DFT results

HSE06 hybrid DFT predicts that triclinic NdLaLiSbO6 (P-1, #2) (remark: 4f levels left out) has a calculated smallest valence-to-conduction band separation at the same k-point of 6.25 eV and a calculated band gap in the presence of spin-orbit coupling of 5.98 eV.
HSE06 hybrid DFT gives triclinic Al3GaAg2Na2O8 (P1, #1) a calculated smallest valence-to-conduction band separation at the same k-point of 3.53 eV, a calculated band gap in the presence of spin-orbit coupling of 3.07 eV, a density of 4.37 g/cm3 and an energy relative to competing phases of 24 meV/atom.